First-principles data

Q: What does optB88-vdW//rev-vdW-DF2 give for ring-C6 adsorbed on Mo(321) (ring-C6: a ring of bare carbon atoms) (remark: the same calculation in rev-vdW-DF2 missed its lab check)?
A: The formation energy (reference species: CH<sub>4</sub>(g), H<sub>2</sub>(g)) is 8.58 eV.

Task: estimate the r2SCAN+rVV10//rev-vdW-DF2 result for adsorbed HCOO on Co(0001) (remark: the same calculation in rev-vdW-DF2 missed its lab check).
Answer: formation energy referenced to gas-phase H<sub>2</sub>O, CH<sub>4</sub> and H<sub>2</sub> 1.16 eV

Q: What does rev-vdW-DF2 give for CH3NH adsorbed on Hf/N-terminated HfN(100) (remark: this method missed its lab check; the program warned about an electronic state)?
A: The formation energy referenced to gas-phase CH<sub>4</sub>, NH<sub>3</sub> and H<sub>2</sub> is -0.15 eV.

Q: What does HSE06 (relaxed in HSE06) give for interstitial Cl in amorphous In-Ga-Zn oxide (In:Ga:Zn = 3:1:1) (at a site where it rests at charge -1 as a chloride ion, with Cl bonded to In at 2.67 Å, In at 2.85 Å, In at 2.90 Å, Fermi level at the conduction band minimum, against ½Cl2) (remark: a learned potential made the glass; not checked against measurements; one site in one model)?
A: The E<sub>f</sub> (q = -1) is -0.33 eV.

Q: What does RPBE//rev-vdW-DF2 give for the CNH–ScSi(010) adsorption system (scandium/silicon surface termination, Miller indices in the c < a < b setting) (remark: the same calculation in rev-vdW-DF2 missed its lab check)?
A: The formation energy referenced to gas-phase CH<sub>4</sub>, NH<sub>3</sub> and H<sub>2</sub> is 2.08 eV.

Task: estimate the r²SCAN result for a single N-for-O substitution in an amorphous oxide with cation composition In:Ga:Zn = 4:2:3 (E<sub>F</sub> = E<sub>C</sub>, μ = ½E(N<sub>2</sub>) and ½E(O<sub>2</sub>), site with original d(O–Ga) = 1.80 Å, d(O–Zn) = 1.89 Å, d(O–In) = 2.14 Å) (remark: a learned potential made the glass; not checked against measurements, and a related check on crystals missed; one site in one model).
Answer: E<sub>f</sub> (q = +1) 5.30 eV and E<sub>f</sub> (q = -1) 3.94 eV

Q: What does r2SCAN+rVV10//rev-vdW-DF2 give for adsorbed AlCp(CH₃CH(CH₂)CH₃)2 on the Al–Ni-terminated (110) surface of NiAl (remark: the same calculation in rev-vdW-DF2 missed its lab check; some starts fell apart, so it may be short-lived)?
A: The ΔE<sub>f</sub> (reference: Al(CH<sub>3</sub>CH(CH<sub>2</sub>)CH<sub>3</sub>)2Cp gas) is -1.30 eV and the E<sub>form</sub> (ref. Al(s), CH<sub>4</sub>(g), H<sub>2</sub>(g)) is 10.97 eV.

Task: estimate the HSE06 (relaxed in HSE06) result for a single Cl-for-O substitution in an amorphous oxide with cation composition In:Ga:Zn = 2:1:2 (mean across sites, E<sub>F</sub> at CBM, reservoirs ½Cl<sub>2</sub> and ½O<sub>2</sub>) (remark: a learned potential made the glass; not checked against measurements).
Answer: E<sub>f</sub> (q = +1) 2.01 eV

Q: What does RPBE//rev-vdW-DF2 give for CH<sub>3</sub>CH<sub>2</sub>CH<sub>2</sub>* on Si-terminated NbSi<sub>2</sub>(10-12) (remark: the same calculation in rev-vdW-DF2 missed its lab check)?
A: The formation energy (reference species: CH<sub>4</sub>(g), H<sub>2</sub>(g)) is 2.01 eV.

Q: What does rev-vdW-DF2 give for CH2 adsorbed on Ir(111) precovered with 7.8 CO per nm² (1.03 nm² cell) (remark: this method missed its lab check on clean surfaces; the layer rearranges into a higher form than its reference, and a lower one may exist)?
A: The formation energy (reference species: CH<sub>4</sub>(g), H<sub>2</sub>(g)) is 1.05 eV.

Q: What does r²SCAN give for an N vacancy near the Si<sub>3</sub>N<sub>4</sub>/polar-GaN interfaces (6.0 Å into the GaN from interface 2, the N face, (000-1), of GaN against Si3N4, at a site bonded to 4 Ga, Fermi level at the VBM of GaN, against N2 molecules) (remark: one site in one model; not checked against measurements)?
A: The E<sub>f</sub> (q = +1) is 1.89 eV, the E<sub>f</sub> (q = 0) is 4.26 eV and the E<sub>f</sub> (q = -1) is 6.80 eV.

Q: What does RPBE//rev-vdW-DF2 give for CH<sub>3</sub>CCH<sub>2</sub>* on Si-terminated NiSi<sub>2</sub>(111) (remark: the same calculation in rev-vdW-DF2 missed its lab check)?
A: The formation energy (reference species: CH<sub>4</sub>(g), H<sub>2</sub>(g)) is 3.20 eV.

Q: What does RPBE//rev-vdW-DF2 give for adsorbed CF<sub>3</sub>C(O)<sub>2</sub>CC(CF<sub>3</sub>)O on Rh(211) (remark: the same calculation in rev-vdW-DF2 missed its lab check)?
A: The formation energy w.r.t. H<sub>2</sub>O(g) + CH<sub>4</sub>(g) + HF(g) + H<sub>2</sub>(g) is 13.61 eV.

Q: What does RPBE//rev-vdW-DF2 give for atomic H adsorbed on Al-terminated θ-CuAl2(001) precovered with 10.9 N per nm² (cell cross-section 1.46 nm^2) (remark: the same calculation in rev-vdW-DF2 missed its lab check on clean surfaces; the surface itself rearranges; may include a further rebuilding of the surface)?
A: The formation energy referenced to gas-phase H<sub>2</sub> is 0.33 eV and the ΔE<sub>ads</sub> relative to the clean surface (positive = weaker adsorption) is 0.36 eV.

Q: What does HSE give for interstitial H near the SiO<sub>2</sub>/Si<sub>0.75</sub>Ge<sub>0.25</sub>(110) interface, with Si<sub>0.75</sub>Ge<sub>0.25</sub> strained to match Si (0.1 Å into the Si0.75Ge0.25 from interface 2, bonded to 2 Si at charge +1, bonded to 1 Si at charge -1, Fermi level at the VBM of Si0.75Ge0.25, against H2 molecules) (remark: one site in one model; its depth differs with its charge; not checked against measurements)?
A: The E<sub>f</sub> (q = +1) is 0.81 eV.

Q: What does optB86b-vdW on r2SCAN geometries give for a neutral vacancy on the vanadium sublattice in VN (P-6m2) (remark: not checked against measurements)?
A: The formation energy referenced to bulk V is 4.69 eV.

Q: What does optB88-vdW//rev-vdW-DF2 give for CH3CH2C(C)O adsorbed on Ru(10-15) (remark: the same calculation in rev-vdW-DF2 missed its lab check)?
A: The formation energy referenced to gas-phase CH<sub>4</sub>, H<sub>2</sub>O and H<sub>2</sub> is 2.19 eV.

Task: estimate the DD-PBE0 result for one F atom replacing one O atom in amorphous In-Zn oxide (In:Zn atomic ratio 1:1) (O site with initial bond lengths O–Zn 1.93, 1.95, 2.18 Å and O–In 2.05 Å, Fermi level at the CBM, chemical potentials from ½F<sub>2</sub> and ½O<sub>2</sub>) (remark: a learned potential made the glass; not checked against measurements; one site in one model).
Answer: E<sub>f</sub> (q = +1) -0.96 eV

Q: What does optB88-vdW//rev-vdW-DF2 give for P(ads) as an atomic adsorbate on Al-terminated Al<sub>3</sub>Ti(110) (remark: the same calculation in rev-vdW-DF2 missed its lab check)?
A: The formation energy (reference species: PH<sub>3</sub>(g), H<sub>2</sub>(g)) is -1.01 eV.

Task: estimate the HSE result for a single Cl-for-O substitution in an amorphous oxide with cation composition In:Ga:Zn = 10:1:1 (O site with In nearest neighbors at 2.15, 2.15, 2.21 and 2.21 Å before doping, E<sub>C</sub> − E<sub>F</sub> = 0, energies referred to ½Cl<sub>2</sub> and ½O<sub>2</sub>) (remark: a learned potential made the glass; not checked against measurements; one site in one model).
Answer: E<sub>f</sub> (q = +1) 2.68 eV

Q: What does HISS give for an O vacancy near the interface of SiO<sub>2</sub> on 4H-SiC, polar (0001)/(000-1) faces (4.0 Å into the amorphous SiO2 from interface 1, the Si face, (0001), of 4H-SiC against SiO2, at a site bonded to 2 Si, Fermi level at the VBM of 4H-SiC, against O2 molecules) (remark: one site in one model; not checked against measurements)?
A: The E<sub>f</sub> (q = +1) is 6.17 eV and the E<sub>f</sub> (q = 0) is 6.31 eV.

Q: What does r²SCAN give for the Cu adatom on fcc Cu(311) (ideal cut) (remark: not checked against measurements)?
A: The bulk-referenced formation energy is 0.23 eV.

Task: estimate the r2SCAN+rVV10//rev-vdW-DF2 result for CH<sub>2</sub>CHCH* on Si-terminated CoSi<sub>2</sub>(111) (remark: the same calculation in rev-vdW-DF2 missed its lab check).
Answer: formation energy (reference species: CH<sub>4</sub>(g), H<sub>2</sub>(g)) 2.87 eV

Task: estimate the r2SCAN+rVV10//rev-vdW-DF2 result for AlH(CH<sub>3</sub>)<sub>2</sub>Br* on Al-terminated Al<sub>3</sub>Ta(110) (remark: the same calculation in rev-vdW-DF2 missed its lab check).
Answer: formation energy (reference phases: Al(s), HBr(g), CH<sub>4</sub>(g), H<sub>2</sub>(g)) -1.36 eV